We ran LDA on a thin (010)-oriented layer of CaH4Sr (approximately 14 Å thick, indexed in the ordered unit cell, with F on the outermost H sites) and found that its EA is 1.33 eV.
We ran HSEsol on the (11-20) surface of rubidium hexafluoroantimonate (RbSbF6) (space group R-3) (3.9-Å-thick slab) and found that its EA is 3.31 eV.
We ran LDA on PbS2Sn(11-20) surface (space group R-3m) (4.2-Å-thick slab) and found that its EA is 3.46 eV.
We ran vdW-DF-cx on a 2D slab of BiSbTe3 (space group C2/m) (2L) and found that its EA is 4.48 eV.